Computed values

Q: What does r2SCAN+U+rVV10 give for CsSrMnCl6 in C2?
A: The formation energy is -2.0 eV per atom.

Task: estimate the r2SCAN result for Y4PdSn3 in Pmm2.
Answer: formation energy -0.8 eV per atom